DFT results

1. BiAlCa2O6 in R3, No. 146: DFT-PBEsol (remark: doubtful) hole mass (harmonic mean over directions) 3.090 m_e
2. Cu2CdGeS2Se2 in Fmm2: MS1 hole mass (harmonic mean over directions) 0.452 m_e